ordered InP0.5Sb0.5 (P-4m2) was studied in PET-MAD-S 1.6 (machine-learned potential), where its lowest Γ-point phonon frequency excluding acoustic modes (imaginary reported as negative) equals 55.58 cm^-1.
Bi5AsSe3Te3 (P3m1) was studied in rVV10, where its bulk modulus K equals 39 GPa.